Computed values

1. 1T-SiTe₂ (space group P-3m1, No. 164), on the lattice of AsTe2: PBEsol electronic DOS in a window of about ±0.2 eV centered on the Fermi energy 0.575 states/eV per atom, ħω_p (directional average) 6.683 eV, ω_p (basal plane) 6.232 eV, intraband plasma energy for polarisation parallel to the c axis 7.504 eV, ρ × λ (directional average) 10.18 10⁻¹⁶ Ω m², ρλ figure of merit for basal-plane transport 11.52 10⁻¹⁶ Ω m²
2. LaYPd2 (space group P4/mmm): PBEsol electronic DOS in a window of about ±0.2 eV centered on the Fermi energy 0.858 states/eV per atom, avg. Fermi velocity v_F 4.501 10⁵ m/s, Hill shear modulus 22.77 GPa, modulus of elasticity (Hill average) 62.82 GPa, C11 120.0 GPa, C12 67.66 GPa
3. TiNiGa (space group P-62m, No. 189): r2SCAN electronic DOS in a window of about ±0.2 eV centered on the Fermi energy 0.550 states/eV per atom
4. AuInSn2 (space group P4/mmm): LDA (remark: doubtful) electronic DOS in a window of about ±0.2 eV centered on the Fermi energy 0.446 states/eV per atom, avg. Fermi velocity v_F 8.063 10⁵ m/s
5. RuN2 (space group Pnnm), +4.5% uniaxial strain along [001], other dimensions held: PBEsol (remark: doubtful: the average over energy may be far from the value at the Fermi level itself, and can even change the other way) electronic DOS in a window of about ±0.2 eV centered on the Fermi energy 0.476 states/eV per atom
6. Fe₅Al₄Si (space group P4/mmm, No. 123), +3% biaxial strain in the (110) plane, other dimensions held: optB86b-vdW electronic DOS in a window of about ±0.2 eV centered on the Fermi energy 1.094 states/eV per atom, spin polarization near E_F -61.95 %, highest spin moment of any atom 0.791 μ_B
7. inverse perovskite Sc₃InN, -1% uniaxial strain along [111]: PBEsol electronic DOS in a window of about ±0.2 eV centered on the Fermi energy 0.457 states/eV per atom, strain-induced change in total energy 1.136 meV/atom, uniaxial stress (tension positive) -2.155 GPa
8. MgPt₆Sn (space group P4/mmm, No. 123), on the lattice of MgPt6Al: LDA electronic DOS in a window of about ±0.2 eV centered on the Fermi energy 0.618 states/eV per atom
9. La2PdZnAs2O2 (space group P-4m2), +2.4% biaxial strain in the (110) plane, other dimensions held: HSE06 electronic DOS in a window of about ±0.2 eV centered on the Fermi energy 0.358 states/eV per atom, strain-induced change in total energy 11.24 meV/atom, half-trace of the in-plane stress tensor (compression negative) 3.760 GPa
10. 1T-TiS₂ (space group P-3m1, No. 164): vdW-DF-cx electronic DOS in a window of about ±0.2 eV centered on the Fermi energy 0.196 states/eV per atom, avg. Fermi velocity v_F 3.157 10⁵ m/s
11. PdSnSb (space group F-43m), on the lattice of NiSnSb: BLYP electronic DOS in a window of about ±0.2 eV centered on the Fermi energy 0.576 states/eV per atom, avg. Fermi velocity v_F 7.484 10⁵ m/s
12. YCo₂Ge₂ (space group I4/mmm, No. 139), +1.5% biaxial strain in the (001) plane: HSE06 electronic DOS in a window of about ±0.2 eV centered on the Fermi energy 0.245 states/eV per atom, strain-induced change in total energy 5.872 meV/atom, half-trace of the in-plane stress tensor (compression negative) 4.049 GPa
13. NbTiC2 (space group Pmmn), on the lattice of ZrTiC2: PBEsol electronic DOS in a window of about ±0.2 eV centered on the Fermi energy 0.344 states/eV per atom
14. Sc₂Rh₄Cu₂B (space group I4/mmm, No. 139): LDA electronic DOS in a window of about ±0.2 eV centered on the Fermi energy 0.294 states/eV per atom
15. ordered AuMg₀.₅Zn₀.₅ (space group P4/mmm, No. 123): HSE06 electronic DOS in a window of about ±0.2 eV centered on the Fermi energy 0.209 states/eV per atom, Hill shear modulus 33.88 GPa, modulus of elasticity (Hill average) 91.57 GPa, C11 122.4 GPa, C12 92.49 GPa, C13 93.34 GPa
16. A15 Ta₃Sn: HSE06 electronic DOS in a window of about ±0.2 eV centered on the Fermi energy 0.818 states/eV per atom
17. Ge₃Si₂C (space group P3m1, No. 156), +0.8% biaxial strain in the (11-20) plane: r2SCAN+SOC electronic DOS in a window of about ±0.2 eV centered on the Fermi energy 0.061 states/eV per atom, strain-induced change in total energy 1.566 meV/atom, half-trace of the in-plane stress tensor (compression negative) 1.704 GPa
18. BaTeSe₂ (space group P4mm, No. 99), -2% biaxial strain in the (001) plane: LAK (remark: doubtful: the k-points may have missed a band edge, or a crossing of bands) electronic DOS in a window of about ±0.2 eV centered on the Fermi energy 0.006 states/eV per atom
19. CuSnAs (space group P6₃mc, No. 186): LDA electronic DOS in a window of about ±0.2 eV centered on the Fermi energy 0.355 states/eV per atom
20. Mo₃Ru (space group Pm-3n, No. 223): LAK electronic DOS in a window of about ±0.2 eV centered on the Fermi energy 1.099 states/eV per atom
21. Ti₂VSi₂Ge (space group Cmmm, No. 65): PBEsol electronic DOS in a window of about ±0.2 eV centered on the Fermi energy 0.609 states/eV per atom, Hill shear modulus 51.71 GPa, modulus of elasticity (Hill average) 138.9 GPa, ħω_p (directional average) 4.261 eV, ρ × λ (directional average) 11.84 10⁻¹⁶ Ω m², Poisson's ratio (Voigt–Reuss–Hill average) 0.344
22. Ir3In2Al (space group P4/mmm), +2.4% biaxial strain in the (001) plane: PBEsol electronic DOS in a window of about ±0.2 eV centered on the Fermi energy 0.324 states/eV per atom, strain-induced change in total energy 13.58 meV/atom, half-trace of the in-plane stress tensor (compression negative) 5.606 GPa
23. Y₂InSe (space group R-3m, No. 166): r2SCAN+SOC electronic DOS in a window of about ±0.2 eV centered on the Fermi energy 0.410 states/eV per atom, avg. Fermi velocity v_F 5.354 10⁵ m/s
24. NbRuIrCo (space group Pmmm, No. 47), at 6 GPa: PBEsol electronic DOS in a window of about ±0.2 eV centered on the Fermi energy 0.817 states/eV per atom, avg. Fermi velocity v_F 4.225 10⁵ m/s